PET-OMat-S (machine-learned potential) gives neutral V_P (3-fold site) in La2 Ni3 P4 (space group P-4m2) (36-atom supercell, referenced to the pure elements) a formation energy of 1.93 eV.